With Kwant, on bands from HSE06 with spin-orbit coupling, we obtain for Ag3CuZnBeSi2Se7S (P1) (donors: 10, acceptors: 10, bias: 0.3) a tunnelling resistance at zero bias of -2.8 log₁₀ of Ω cm².